ordered In0.125Ga0.375Al0.5Sb0.5As0.5 [P1]
functional: B1WC
remark: doubtful: it includes the strain energy of another functional's geometry
energy of mixing from InGa3Al4As8 and InGa3Al4Sb8 in the C2 structure: 33.97 meV/atom